Calculated properties

With GGA-PBE, we obtain for cubic spinel Zn2GeO4 a shear modulus μ of 63 GPa and a Young's modulus of 167 GPa. Calculations on LiMnO2 (Pmmn) (pair: Li Mn) with a learned potential yield an energy change ΔE for the most favourable interchange of two atoms with a machine-learned force field of 0.86 eV and a ML-potential energy of the most stable other small-cell ordering relative to this one of -4 meV per atom. Calculations on Rb2Ag(CN)2 (No. 2) with r²SCAN yield a D_calc of 3.00 g/cm³, a formation energy ΔE_cp relative to the most competing phases of 306 meV per atom and a cohesive energy of the solid of 4.26 eV per atom. Calculations on GaVMoO7 (No. 6) with GGA-PBE yield a mean atomic volume of 31.1 Å³ per atom. With GGA-PBE, we obtain for Ta3RuB4 (No. 71) a B_0 of 261 GPa. Measurements on MgPtSi (phase not stated) find a band gap of 0 eV (a metal, no gap). Calculations on MgPtSi (Imm2) with r²SCAN yield a computed band gap of 0.00 eV. Calculations on Cs3Mn2Cl9 (No. 1) with r2SCAN+U+rVV10 yield a D_calc of 3.45 g/cm³. Calculations on BeB2O3F2 (R3) (start: r²SCAN) with G0W0 from r2SCAN yield a lowest direct r2SCAN+G0W0 bandgap of 11.86 eV and a minimum direct gap minus fundamental gap from G0W0 on top of r2SCAN of 0.07 eV. Calculations on K2Mg2(CO3)3 (No. 194) with r2SCAN+rVV10 yield a D_calc of 2.74 g/cm³, a formation energy ΔE_cp relative to the most competing phases of 53 meV per atom and a cohesive energy of the solid of 5.49 eV per atom. With r²SCAN, we obtain for GdAg2Zn (No. 225) a net spin moment of 1.91 μ_B/atom. Calculations on ordered HgBr0.5Cl0.5 (No. 198) with r2SCAN+rVV10 yield a net spin moment of 0.00 μ_B/atom. With r2SCANh, we obtain for CaMg3S4 (Pmn21) a mean atomic volume of 24.4 Å³ per atom. With r2SCAN+U, we obtain for CrAsO4 (No. 14) a maximum local magnetic moment of 2.39 Bohr magnetons, a magnetic polarization J of 0.00 T and an E(lowest non-FM order) − E(FM) of -13.5 meV per magnetic atom. Calculations on RbDySe2 (No. 166) with r²SCAN yield a mean atomic volume of 30.6 Å³ per atom. Calculations on CsCdH3 (No. 221) with r²SCAN yield a D_calc of 5.20 g/cm³, a formation energy ΔE_cp relative to the most competing phases of 124 meV per atom, a cohesive energy of the solid of 1.81 eV per atom and a DOS at E_F of 0.06 per eV per atom. With r²SCAN, we obtain for TlThF5 (No. 2) a r2SCAN-calculated ε_inf of 2.82.